First-principles data

Within r2SCAN on HSE06 geometries, a rhodium interstitial defect (Rh_i) in gallium nitride (GaN) (charge +2, spin 1/2, about Cs symmetry) is found to have a total gallium spin population of 0.05 electrons, a total nitrogen spin population of 0.30 electrons and a total rhodium spin population of 0.65 electrons.